{"formula": "the aqueous oxidation of the Ge-Si bond of Ge(SiH3)(OH)2-SiH3 (a cluster model of SiGe) by HO2⁻", "case": "1 further explicit water, etchant at 1 mol/L, multistep oxidation", "xc": "PBE0-D3(BJ)/SMD//B3LYP-D4", "remark": "this method missed its lab check; the change with temperature is unreliable; with so few waters the separated reactants lie too high, so the etchant seems too reactive; ωB97M-V's barriers for Ge and SiGe are far above those from measured etch rates", "log10 of the Eyring rate per bond in s⁻¹ (80 °C, 1 mol/L of etchant)": 8.2}
{"formula": "p-OSG (SiCOH) with 2 CH3 per 3 Si (cell composition Si27C18O45H54)", "case": "one NH3 molecule, closest guest–host pair N···H at 2.60 Å, in one cell's bottleneck centred 2.65 Å from the nearest atom of the glass without the guest", "xc": "r2SCAN+rVV10", "remark": "the glass is a bond-switching model", "length of the hop over the barrier [Å]": 4.1, "largest net move of an atom of the glass in the hop over the barrier [Å]": 0.2, "barrier of that single hop from its shallower side (at coarser settings) [eV]": 0.04, "barrier of that single hop from its deeper side (at coarser settings) [eV]": 0.12}
{"formula": "amorphous In-Zn oxide (In:Zn = 1:2)", "case": "O atom (bonded to 4 Zn; 3.41 Å from the defect) at interstitial H (charge +1; as a hydroxyl; nearest metals Zn at 2.4 Å, Zn at 2.6 Å, Zn at 2.6 Å, In at 2.7 Å and In at 2.8 Å)", "xc": "r2SCAN", "remark": "not checked against measurements; a learned potential made the glass; without the cell's charged background, about 0.2 eV higher per unit of positive charge; with the core hole its sign may differ", "initial-state O 1s binding-energy shift (relative to its element's mean in the defect-free film) [eV]": 0.40, "initial-state O 1s binding-energy shift (relative to the same atom without the defect) [eV]": 0.22}
{"formula": "Al0.67Sc0.33N (wurtzite), La content 16.7% of cation sites", "case": "(0001) film, biaxial strain ε = +3%, one Al24Sc16La8N48 quasirandom cell, no domain walls", "xc": "LDA", "remark": "not checked against measurements", "elastic constant C11 [GPa]": 198, "elastic constant C12 [GPa]": 119, "elastic constant C13 [GPa]": 114, "elastic constant C33 [GPa]": 153, "elastic constant C44 [GPa]": 86}
{"formula": "wurtzite gallium mononitride", "sg": "#186", "case": "pair made of the Ga vacancy and O incorporated on the N sublattice, lowest-energy configuration for each charge state", "xc": "r2SCAN", "remark": "the spin is unsure; not checked against measurements", "lowest principal value of the elastic dipole (positive if it expands the crystal) (charge 0) [eV]": -0.4, "middle principal value of the elastic dipole (positive if it expands the crystal) (charge 0) [eV]": 0.3, "highest principal value of the elastic dipole (positive if it expands the crystal) (charge 0) [eV]": 5.2}
{"formula": "2H-MoSe2", "sg": "P63/mmc", "case": "Ge on Se's site", "xc": "r2SCAN+rVV10", "remark": "this charge state isn't settled", "distance from the Ge atom to its nearest neighbour, Mo (charge 0) [Å]": 2.48, "displacement of the Ge atom from the lattice site (charge 0) [Å]": 0.03}
{"formula": "MeCp adsorbed on Ir(111)", "xc": "r2SCAN+rVV10//rev-vdW-DF2", "remark": "the same calculation in rev-vdW-DF2 missed its lab check", "formation energy (against CH4(g) and H2(g)) [eV]": 4.54}
{"formula": "acid–base equilibrium C6H7O7⁻ ⇌ H⁺ + C6H6O7²⁻ in aqueous medium", "case": "ligand, in any protonation state: citrate", "xc": "ωB97M-V/SMD//B3LYP-D4 with 12 explicit outer waters plus a DLPNO-CCSD(T) correction found without them", "remark": "the method's mean absolute error on like measurements is 1.0 log units", "pKa at 25 °C": 7.0}